Simulation summary

| Crystal | Space group | System | Method | Result |
|---|---|---|---|---|
| PdPtSe4 | C2/m | -0.75% isotropic strain within the (100) plane | vdW-DF-cx | density of electronic states g(E) within roughly 0.2 eV on either side of the Fermi level 0.356 states/eV per atom |
| Ta3Ti | Cmcm | - | LAK | density of electronic states g(E) within roughly 0.2 eV on either side of the Fermi level 1.452 states/eV per atom |
| eta-AuSn4 | Ccce | -0.8% biaxial strain in the (010) plane | DFT (PBEsol) | density of electronic states g(E) within roughly 0.2 eV on either side of the Fermi level 0.432 states/eV per atom; total energy per atom referenced to zero strain 0.612 meV per atom; half-trace of the in-plane stress tensor (compression negative) -0.565 GPa |
| Ir7W | Fm-3m | - | HSEsol | density of electronic states g(E) within roughly 0.2 eV on either side of the Fermi level 0.474 states/eV per atom; Hill shear modulus 283.5 GPa; isotropic Young's modulus in the Voigt–Reuss–Hill (VRH) scheme 694.1 GPa; C11 718.3 GPa; C12 269.7 GPa; C44 331.6 GPa |
| WTi3N4 | Pmm2 | - | optB88-vdW | density of electronic states g(E) within roughly 0.2 eV on either side of the Fermi level 0.441 states/eV per atom; degree of spin polarisation around E_F -28.99 %; largest atomic spin magnetic moment 0.528 Bohr magnetons |
| Zn2Pt4YCa | P-6m2 | - | optB88-vdW | density of electronic states g(E) within roughly 0.2 eV on either side of the Fermi level 0.392 states/eV per atom |
| ZnLa2Ca | P4/mmm | +1.6% isotropic strain within the (100) plane | DFT (PBEsol) | density of electronic states g(E) within roughly 0.2 eV on either side of the Fermi level 1.171 states/eV per atom; average Fermi velocity 2.425 10⁵ m/s; total energy per atom referenced to zero strain 2.092 meV per atom; half-trace of the in-plane stress tensor (compression negative) 0.615 GPa |
| LaSrSi2 | Cmcm | - | DFT (r2SCAN) | density of electronic states g(E) within roughly 0.2 eV on either side of the Fermi level 0.557 states/eV per atom |
| Ni5Ta | Cmmm | - | r2SCAN+rVV10 | density of electronic states g(E) within roughly 0.2 eV on either side of the Fermi level 0.785 states/eV per atom |
| Li2ZrY | Fm-3m | in the YZrZn2 lattice | HISS | density of electronic states g(E) within roughly 0.2 eV on either side of the Fermi level 0.975 states/eV per atom |
| Zn5LiNi | P4/mmm | - | DFT (PBEsol) | density of electronic states g(E) within roughly 0.2 eV on either side of the Fermi level 0.368 states/eV per atom; Hill shear modulus 29.56 GPa; isotropic Young's modulus in the Voigt–Reuss–Hill (VRH) scheme 79.55 GPa; C11 164.1 GPa; C12 12.00 GPa; C13 77.61 GPa |
| AlIn2NAs2 | P3m1 | - | DFT (PBEsol) | density of electronic states g(E) within roughly 0.2 eV on either side of the Fermi level 0.109 states/eV per atom |